formula, symmetry, theory, remark, E_form [eV/atom]
Pb2AlNbO6, I4/m, optPBE-vdW, -, -2.40
cubic CaAg5, #216, MACE-MPA-0 (machine-learned potential), -, -0.18
orthorhombic AgCu3, #65, rSCAN, -, 0.11
orthorhombic SrLaAuS3, #63, r2SCAN+SOC, -, -1.85
cubic Ti3Te, #223, DFT (PBEsol), -, -0.42
rhombohedral SiSbSe3, #148, r2SCAN+D3(BJ), -, -0.38
tetragonal MoZnAl2, #119, DFT (PBEsol), -, -0.26
cubic SnY3C, #221, r2SCAN-L, -, -0.76
tetragonal CaY2Cu2Au, #107, r2SCAN+D3(BJ)-ATM, -, -0.41
orthorhombic Ti2MoAl5, #47, MS-B86bl, -, -0.35
monoclinic Cd3In3P3SeS2, #8, DFT (LDA), doubtful: it includes the strain energy of another functional's geometry, -0.40
half-Heusler LiCdP, F-43m, RPA@r2SCAN, -, -0.54
cubic Pt7Ag, #225, DFT (LDA), doubtful: it includes the strain energy of another functional's geometry, 0.01
GaBrI2, P-1, DFT (LDA), -, -1.00
monoclinic V4Mo2N3, #5, DFT (r2SCAN), -, -0.83
tetragonal Ta2Ni4Al3Ge3, #139, DFT (LDA), doubtful: it includes the strain energy of another functional's geometry, -0.34